Calculations on orthorhombic TiGeSi(110) [F222] (8.5 Å thin film) with RPBE yield a vacuum work function of 3.88 eV.
Calculations on a sheet of YBr [P-3m1] (2 layers) with rVV10 yield a vacuum work function of 4.75 eV.
With r2SCAN meta-GGA, we obtain for rhombohedral SrCu2Ga(11-20) [R-3m] (4.2 Å thin film) a vacuum work function of 3.23 eV.
With AM05, we obtain for the (111) surface of Cr [Im-3m] (4.9 Å film) a vacuum work function of 3.73 eV. When Cr (Im-3m) is measured, the work function is 4.6 eV (clean surface).